First-principles data

formula; symmetry; system; functional; remark; result
triclinic diniobium pentoxide; P1; molybdenum at the niobium position, 1a position with (x, y, z) = (0.71, 0.47, 0.0); r2SCAN with HSE06 band edges; "further charges may be stable; Its formation energy is below zero at every Fermi level, so either the crystal takes up this defect in bulk, or a competing phase that would limit it isn't listed"; "unpaired-electron count n_unp at a net charge of +1 0.00; unpaired-electron count n_unp at a net charge of 0 1"
monoclinic GaAl₂P₃ (gallium aluminum phosphide); Cc; interstitial aluminum; r2SCAN with HSE06 band edges; further charges may be stable; "unpaired-electron count n_unp at a net charge of +3 0.00; unpaired-electron count n_unp at a net charge of +2 1; unpaired-electron count n_unp at a net charge of +1 0.00"